Calculated properties

## monoclinic BaKAuF6 (space group C2)
r2SCAN+D3(BJ) results
remark: doubtful
average electron effective mass: 4.03 m_0

## tetragonal KGaSnS4 (space group I-4)
hybrid DFT (HSE06) results
remark: without LO-TO splitting
ω_max(Γ): 375 cm⁻¹